Formula  Space group  System  Theory  Net spin on the atom (in its Voronoi cell) [electrons]
α-quartz silicon(IV) oxide  P3221, trigonal  defect pair of a Hf dopant on a Si site and an O self-interstitial, charge -1, spin 1/2, about C1 symmetry, nucleus: Hf with 5 O at 1.94 to 2.05 Å, part of the defect, 2.04 Å from the atom with the most spin  PBEsol on HSE06 geometries  -0.011